Calculated properties

2H-WTe2, 2D sheet, layer number N = 1 by HSE06@PBE => VBM depth below vacuum 4.82 eV
As4P3Br3 [No. 8], 2D sheet, 2 monolayers by PBEsol+D3 (remark: doubtful) => VBM depth below vacuum 4.99 eV